First-principles data

According to r²SCAN+rVV10, PbCdSSe [R3m, no. 160] (under biaxial strain of -1.5% in the (0001) plane) has a calculated direct band gap of 1.737 eV.
Experiment gives unstrained HfO2 (phase not stated) a smallest direct gap of 5.9 eV. At the HSE06@PBE level, anatase HfO2 (under biaxial strain of -0.5% in the (001) plane) shows a calculated direct band gap of 6.633 eV.